First-principles data

## Si(111) whose top-layer Si atoms each carry one H, etch step (*Si)SiCl3 + HF(g) + H2O(g) → *SiH + H2O(g) + SiCl3F(g) (HF breaking the last Si-Si back bond, with H2O as the proton's relay), surface unit cell of 1.15 nm²
ωB97M-V//r2SCAN+rVV10 with a CCSD(T) cluster correction results
remark: not checked against measurements
initial-state coadsorption energy E_coads for both molecules (negative values indicate binding): -0.70 eV
reaction energy ΔE = E(separated products) − E(separated reactants): -0.93 eV
reaction energy with products still adsorbed, relative to the separated reactants: -1.36 eV
desorption energy of the two gaseous products together: 0.42 eV

## α-cristobalite SiO2 cut along the (101) plane and hydroxylated to 4.9 Q³ Si–OH groups per nm², etch step (*O)3Sn(OH) + HF(g) + H2O(g) → (*O)3SnF + H2O(g) + H2O(g) (HF replacing OH, with H2O as the proton's relay; Sn in place of the reacting Si atom), 1.63 nm² supercell
HSE06-D3(BJ)//r2SCAN+rVV10 results
remark: not checked against measurements; a lower adsorbed state, with the proton already passed, may exist
E(slab with both reactants co-adsorbed) − E(slab) − ΣE(isolated molecules): -1.51 eV

## amorphous Si3N4 with 4.3 NH2 and 4.3 NH per nm², etch step (*N)3Si(NH2) + HF(g) + HF(g) → (*N)2SiF(NH2) + *NH + HF(g) (HF breaking the Si-N back bond, with a second HF as the proton's relay), initial first coordination shell of one Si: four N neighbors at 1.73, 1.73, 1.79, 1.79 Å, in-plane cell area 1.16 nm²
r2SCAN+rVV10 results
remark: not checked against measurements; one patch of a glass that a learned potential made; one site of one small amorphous model; the surface is metastable, as it has a lower form
initial-state coadsorption energy E_coads for both molecules (negative values indicate binding): -1.76 eV
best-site net reaction energy including product desorption, relative to the separated reactants: -2.15 eV